DFT results

Q: What does r2SCAN give for a free-standing 1.12 nm thick (110) film of W (space group Im-3m) (5 atomic layers, 300 K, current along [1-1-1]) (remark: not checked against measurements)?
A: The ballistic conductance per width G/W at -0.2 eV relative to the Fermi level is 15.3 G₀/nm, the ballistic conductance per width G/W at -0.1 eV relative to the Fermi level is 15.4 G₀/nm, the ballistic conductance per width G/W at +0.1 eV relative to the Fermi level is 17.5 G₀/nm and the ballistic conductance per width G/W at +0.2 eV relative to the Fermi level is 18.8 G₀/nm.

Q: What does r2SCAN give for a Zn atom (bonded to 4 O at 1.93 to 2.00 Å) (the higher in coupling of 2 such) in amorphous In-Zn-O with In:Zn = 1:5 (undefected host, quenched structure no. 2) (remark: such values missed their lab check; a learned potential made the glass)?
A: The C_Q(⁶⁷Zn) is 15.0 MHz and the EFG asymmetry parameter η is 0.23.